{"formula": "MnRhSn4", "sg": "I422", "xc": "r²SCAN", "avg. Bader charge (Mn) [e]": 0.37, "avg. Bader charge (Rh) [e]": -0.88, "avg. Bader charge (Sn) [e]": 0.13}
{"formula": "C4H7N9", "sg": "No. 14", "xc": "HSE06", "calculated min. direct gap [eV]": 4.65, "calculated Eg^SOC [eV]": 4.65}
{"formula": "Ti8IrPd3", "sg": "No. 123", "xc": "r²SCAN", "g(EF) [per eV per atom]": 0.57}
{"formula": "Y3Mn2Fe7", "sg": "No. 166", "xc": "r2SCAN + SOC", "magnetic anisotropy constant K [MJ/m³]": 0.51, "E_MAE [meV per magnetic atom]": 0.070, "magnetocrystalline anisotropy field μ₀H_A [T]": 0.99, "magnetic hardness parameter": 0.62, "theoretical maximum energy product [kJ/m³]": 336, "spin magnetization [T]": 1.30}
{"formula": "CsNa2LiCl4", "sg": "Cmcm", "xc": "r2SCAN+rVV10 shifted to the HSE06 gap", "direct-transition absorption onset at α = 1 × 10⁴ cm⁻¹ [eV]": 6.62, "calculated absorption onset relative to the band gap [eV]": 0.09, "direct-transition absorption onset at α = 10 × 10⁴ cm⁻¹ [eV]": 7.34, "direct absorption coefficient at 589 nm [per μm]": 0.00, "maximum theoretical PV efficiency for a 0.5-micrometer-thick absorber (direct absorption only) [%]": 0.0}
{"formula": "Y4Hf3O12", "sg": "No. 2", "xc": "r²SCAN", "electron occupation of the 4d subshell per yttrium atom": 1.2, "DOS-weighted average of E − E_VBM over occupied Y 4d states [eV]": -2.37, "electron occupation of the 5d subshell per hafnium atom": 1.7, "DOS-weighted average of E − E_VBM over occupied Hf 5d states [eV]": -2.84, "electron occupation of the 2p subshell per oxygen atom": 4.9, "DOS-weighted average of E − E_VBM over occupied O 2p states [eV]": -1.79}
{"formula": "Co2Se3 (cobalt(III) selenide)", "sg": "No. 167", "xc": "r²SCAN", "g(EF) [per eV per atom]": 0.21}
{"formula": "BaCo2Sn4O11", "sg": "No. 15", "xc": "HSE06", "size of the largest magnetic moment inside any cobalt atomic sphere [Bohr magnetons]": 2.62}
{"formula": "Ti5CuSb3", "sg": "P63/mcm", "xc": "r²SCAN", "spectral width of the indefinite-permittivity range [eV]": 0.00, "mean ε2 over 800–2500 nm (interband only, no Drude term)": 36}
{"formula": "Ba2Au3GaAl4", "sg": "No. 115", "xc": "r²SCAN", "Vzz at the Ba nucleus [×10²¹ V/m²]": 4.21, "Ba quadrupolar asymmetry parameter ηQ": 0.51, "modulus of the barium nuclear quadrupole coupling e²Qq/h [MHz]": 24.0, "highest-frequency Ba NQR line [MHz]": 12.5, "Vzz at the Ga nucleus [×10²¹ V/m²]": -7.50, "Ga quadrupolar asymmetry parameter ηQ": 0.00}
{"formula": "La3Cu3Al", "sg": "No. 63", "xc": "r²SCAN", "free-carrier plasma frequency [eV]": 2.49, "rms Fermi velocity ⟨v_F²⟩^(1/2) [×10⁵ m/s]": 2.49, "electrical resistivity times electron MFP [×10⁻¹⁶ Ω m²]": 22.0, "ωp,min [eV]": 2.22, "maximum plasma frequency [eV]": 2.77, "ρ × λ (best axis) [×10⁻¹⁶ Ω m²]": 18.7}
{"formula": "Zn3Fe2O7", "sg": "Cmc21", "xc": "r2SCAN+U", "volume per atom [Å³/atom]": 9.9}